Formula  Symmetry  Case  Functional  Remark  Result
rutile SnO2  P42/mnm  N on O's site next to Zn on Sn's site, charge +2, C1 symmetry, local vibrational mode: the highest of 2 found about its light atoms  r²SCAN  -  kinetic energy distribution (KED) fraction for the N atom in the defect 0.55; mode kinetic energy fraction on O at 1.36 Å from the defect's N 0.30; mode kinetic energy fraction on O at 1.38 Å from the defect's N 0.14; inclination to the c axis of the motion of the nitrogen atom in the defect 47 °
gallium(III) nitride (GaN)  -  Si–Mn defect pair (Si$_{Ga}$–Mn$_{Ga}$), charge +1, Cs symmetry, local vibrational mode: the 3rd highest of 8  r²SCAN  may lie within the host's longitudinal optical band  fraction of the mode's kinetic energy on an N atom 1.78 Å from the defect's Si (larger fraction of 2 such atoms) 0.36; KE(N)/KE(mode) for N at 1.78 Å from defect Si (lower ratio of 2 such atoms) 0.27; kinetic energy distribution (KED) fraction for the Si atom in the defect 0.17
zinc blende SiGe  F-43m, #216  O–P defect pair (O$_{i}$–P$_{Ge}$), an ordered alloy, charge +1, Cs symmetry, local vibrational mode: the 6th highest of 7, in a phonon gap  r²SCAN  -  squared amplitude of the normalized mass-weighted eigenvector on a nearby Ge atom (3rd largest value among 4 such atoms) 0.03; fraction of the mode's kinetic energy on a nearby Ge atom (4th largest contribution among 4 such atoms) 0.03; angle between ⟨110⟩ and the displacement of the defect P atom 16 °
polar orthorhombic hafnium dioxide  Pca2$_{1}$, #29  H–Zr defect pair (H$_{i}$–Zr$_{Hf}$), charge +1, C1 symmetry, local vibrational mode: the 3rd highest of 3, a bend or wag of H across its bond to O  r²SCAN  may lie within the host's longitudinal optical band  kinetic energy distribution (KED) fraction for the H atom in the defect 0.81; mode kinetic energy fraction on O at 0.97 Å from the defect's H 0.05
cubic Y2O3  Ia-3  Si on Y's site next to Si on Y's site, charge +2, C1 symmetry, local vibrational mode: the 6th highest of 8, mainly a stretch of O-Si  r²SCAN  -  fraction of the mode's kinetic energy on an O atom 1.69 Å from the defect's Si (larger fraction of 2 such atoms) 0.54; mode kinetic energy fraction on the second of the defect's two Si atoms 0.31; mode kinetic energy fraction on one of the two defect Si atoms 0.03; mode kinetic energy fraction on O at 1.66 Å from the defect's Si 0.03; KE(O)/KE(mode) for O at 1.69 Å from defect Si (lower ratio of 2 such atoms) 0.02; tilt of the oscillation direction away from ⟨111⟩ for the other Si atom of the defect complex 18 °
magnesia (MgO)  -  N–Li defect pair (N$_{O}$–Li$_{Mg}$), charge +3, Cs symmetry, local vibrational mode: the highest of 3  r²SCAN  -  kinetic energy distribution (KED) fraction for the N atom in the defect 0.58; fraction of the mode's kinetic energy on an O atom 1.38 Å from the defect's N (larger fraction of 2 such atoms) 0.20; KE(O)/KE(mode) for O at 1.38 Å from defect N (lower ratio of 2 such atoms) 0.20; angle between ⟨111⟩ and the displacement of the defect N atom 8 °
cubic Sc2O3  Ia-3  Al on Sc's site next to N on O's site, charge +4, C1 symmetry, local vibrational mode: the highest of 6 found about its light atoms  r²SCAN  -  kinetic energy distribution (KED) fraction for the N atom in the defect 0.60; fraction of the mode's kinetic energy on an O atom 1.33 Å from the defect's N (larger fraction of 2 such atoms) 0.20; KE(O)/KE(mode) for O at 1.33 Å from defect N (lower ratio of 2 such atoms) 0.18; angle between ⟨100⟩ and the displacement of the defect N atom 9 °
indium(III) phosphide (InP)  -  Si–Mg defect pair (Si$_{In}$–Mg$_{In}$), charge 0, Cs symmetry, local vibrational mode: the 8th highest of 12 found about its light atoms, in a phonon gap  r²SCAN  further local modes may be missing  fractional contribution to the mode kinetic energy from a P neighbour 2.28 Å away from the Si of the defect 0.19; kinetic energy distribution (KED) fraction for the Mg atom in the defect 0.18; kinetic energy distribution (KED) fraction for the Si atom in the defect 0.16; fractional contribution to the mode kinetic energy from a P neighbour 2.31 Å away from the Si of the defect 0.08; fractional contribution to the mode kinetic energy from a P neighbour 2.54 Å away from the Mg of the defect 0.04; squared amplitude of the normalised mass-weighted eigenvector on a P atom 2.32 Å from the defect Si, larger of 2 such values 0.04
A-type lanthanum(III) oxide  -  H–Al defect pair (H$_{i}$–Al$_{La}$), charge -1, Cs symmetry, local vibrational mode: the 5th highest of 7  r²SCAN  -  kinetic energy distribution (KED) fraction for the Al atom in the defect 0.44; fraction of the mode's kinetic energy on an O atom 1.79 Å from the defect's Al (larger fraction of 2 such atoms) 0.28; KE(O)/KE(mode) for O at 1.79 Å from defect Al (lower ratio of 2 such atoms) 0.23; inclination to the c axis of the motion of the aluminum atom in the defect 90 °
hafnon (hafnium orthosilicate)  -  Si–Si defect pair (Si$_{Hf}$–Si$_{Hf}$), charge +3, C1 symmetry, local vibrational mode: the highest of 4 found about its light atoms, in a phonon gap  r²SCAN  further local modes may be missing  fraction of the mode's kinetic energy on an O atom 1.60 Å from the defect's Si (larger fraction of 2 such atoms) 0.19; fractional contribution of a nearby silicon atom to the kinetic energy of the mode (greater of 2 such contributions) 0.17; mode kinetic energy fraction on one of the two defect Si atoms 0.12; mode kinetic energy fraction on O at 1.72 Å from the defect's Si 0.10; mode kinetic energy fraction on the second of the defect's two Si atoms 0.06; mode kinetic energy fraction on O at 1.64 Å from the defect's Si 0.05
diamond cubic Si  Fd-3m  Sn on Si's site next to interstitial C, charge -1, Cs symmetry, local vibrational mode: the highest of 4 found about its light atoms  r²SCAN  the defect has a further local mode, which wasn't calculated  kinetic energy distribution (KED) fraction for the C atom in the defect 0.82; squared amplitude of the normalised mass-weighted eigenvector on a Si atom 1.79 Å from the defect C, larger of 2 such values 0.08; lower of the kinetic energy distribution (KED) fractions for the 2 silicon atoms 1.79 Å from the defect's carbon 0.05; fractional contribution to the mode kinetic energy from a Si neighbour 1.76 Å away from the C of the defect 0.04; angle between ⟨111⟩ and the displacement of the defect C atom 16 °
wurtzite ZnO  P63mc  Mg on Zn's site next to Si on Zn's site, charge +2, Cs symmetry, local vibrational mode: the 4th highest of 9 found about its light atoms, mostly of atoms other than the defect's Si and Mg  r²SCAN  further local modes may be missing  mode kinetic energy fraction on O at 1.67 Å from the defect's Si 0.26; highest single-atom kinetic energy fraction of the mode among 3 O neighbors at 1.66 Å from the defect Si atom 0.24; kinetic energy distribution (KED) fraction for the 2nd most contributing of 3 O atoms located 1.66 Å from the defect Si 0.24; proportion of the vibrational mode's kinetic energy carried by an O neighbour 1.66 Å away from the Si of the defect (3rd greatest share of 3 such neighbours) 0.24
aluminium arsenide (AlAs)  -  Si–O defect pair (Si$_{Al}$–O$_{As}$), charge 0, C3v symmetry, local vibrational mode: the 6th highest of 8, mostly of atoms other than the defect's O and Si, in a phonon gap  r²SCAN  -  fractional contribution of a nearby arsenic atom to the kinetic energy of the mode (greater of 2 such contributions) 0.03; modal KE fraction (nearby As, lower value of 2) 0.03
germanium (Ge)  -  F–In defect pair (F$_{i}$–In$_{Ge}$), at the measured lattice, charge 0, C1 but nearly Cs symmetry, local vibrational mode: the 2nd highest of 2  r²SCAN  the cell may be too small  fractional contribution to the mode kinetic energy from a Ge neighbour 1.85 Å away from the F of the defect 0.32; mode KE fraction on one nearby Ge 0.22; kinetic energy distribution (KED) fraction for the F atom in the defect 0.18; mode kinetic energy fraction on In at 2.16 Å from the defect's F 0.06
monoclinic ZrO2  P21/c  Si on Zr's site next to Y on Zr's site, charge -1, C1 symmetry, local vibrational mode: the 3rd highest of 3, mainly a stretch of O-Si  r²SCAN  may lie within the host's longitudinal optical band  mode kinetic energy fraction on O at 1.66 Å from the defect's Si 0.61; kinetic energy distribution (KED) fraction for the Si atom in the defect 0.21; mode kinetic energy fraction on O at 1.69 Å from the defect's Si 0.07; mode kinetic energy fraction on O at 1.64 Å from the defect's Si 0.06
hafnium zirconate (HfZrO$_{4}$)  Pc, #7  W–Si defect pair (W$_{Hf}$–Si$_{Hf}$), polar orthorhombic phase, Hf and Zr in alternate (001) planes, charge +2, C1 symmetry, local vibrational mode: the 3rd highest of 3 found about its light atoms  r²SCAN  may lie within the host's longitudinal optical band  kinetic energy distribution (KED) fraction for the Si atom in the defect 0.35; mode kinetic energy fraction on O at 1.68 Å from the defect's Si 0.25; mode kinetic energy fraction on O at 1.69 Å from the defect's Si 0.14; mode kinetic energy fraction on O at 1.67 Å from the defect's Si 0.04
cadmium(II) telluride (CdTe)  -  H–Cl defect pair (H$_{i}$–Cl$_{Te}$), charge 0, Cs symmetry, local vibrational mode: the 4th highest of 4  r²SCAN  -  kinetic energy distribution (KED) fraction for the Cl atom in the defect 0.86; squared amplitude of the normalised mass-weighted eigenvector on a Cd atom 2.63 Å from the defect Cl, larger of 2 such values 0.04; lower of the kinetic energy distribution (KED) fractions for the 2 cadmium atoms 2.63 Å from the defect's chlorine 0.04; angle between ⟨110⟩ and the displacement of the defect Cl atom 0 °
4H-carborundum  P6$_{3}$mc, #186  Si–P defect pair (Si$_{C}$–P$_{C}$), 4H polytype, charge +1, Cs symmetry, local vibrational mode: the 2nd highest of 3, in a phonon gap  r²SCAN  -  kinetic energy distribution (KED) fraction for the Si atom in the defect 0.45; E$_{kin}$(atom)/E$_{kin}$(mode) for Si at 2.15 Å from the defect's Si (higher ratio of 2 such atoms) 0.21; fractional contribution to the mode kinetic energy from the lesser contributor of 2 silicon atoms 2.15 Å from the defect's silicon 0.20; inclination to the c axis of the motion of the silicon atom in the defect 89 °
cubic BAs  F-43m  As on B's site next to interstitial H, charge -1, C3v symmetry, local vibrational mode: the highest of 2, mainly a stretch of As-H  r²SCAN  -  kinetic energy distribution (KED) fraction for the H atom in the defect 0.99; angle between ⟨111⟩ and the displacement of the defect H atom 0 °
2H-WSe2  P63/mmc  O on Se's site next to P on Se's site, 2H polytype, at the measured lattice, charge -1, C3v symmetry, local vibrational mode: the 4th highest of 5, 2-fold degenerate  r²SCAN  may lie within the host's longitudinal optical band  kinetic energy distribution (KED) fraction for the P atom in the defect 0.87; mode KE fraction on one W at 2.07 Å from defect O (max. of 3 values) 0.04; kinetic energy fraction of the mode localized on the 2nd largest contributor of the 3 W neighbors at 2.07 Å from the defect O 0.04; 3rd largest fractional contribution to the mode kinetic energy among the 3 W neighbors 2.07 Å away from the O of the defect 0.03
β-Ga2O3  C2/m  Si on Ga's site next to interstitial O, charge -1, at a 4-fold site of Ga, C1 symmetry, local vibrational mode: the highest of 3  r²SCAN  the structure may be metastable in r2SCAN  mode kinetic energy fraction on O at 1.71 Å from the defect's Si 0.57; kinetic energy distribution (KED) fraction for the O atom in the defect 0.27; kinetic energy distribution (KED) fraction for the Si atom in the defect 0.06; fraction of the mode's kinetic energy on one O atom 2.34 Å from the defect O atom 0.04
gallium(III) arsenide (GaAs)  -  interstitial N atom (N$_{i}$), charge -1, Cs symmetry, local vibrational mode: the highest of 3  r²SCAN  -  kinetic energy distribution (KED) fraction for the N atom in the defect 0.91; mode kinetic energy fraction on As at 1.84 Å from the defect's N 0.04; fractional contribution to the mode kinetic energy from a Ga neighbour 1.85 Å away from the N of the defect 0.04; angle between ⟨111⟩ and the displacement of the defect N atom 8 °
bixbyite indium sesquioxide  -  N–Al defect pair (N$_{O}$–Al$_{In}$), charge +2, C1 symmetry, local vibrational mode: the 3rd highest of 3 found about its light atoms, in a phonon gap  r²SCAN  -  mode kinetic energy fraction on O at 1.38 Å from the defect's N 0.03; mode kinetic energy fraction on O at 1.96 Å from the defect's Al 0.03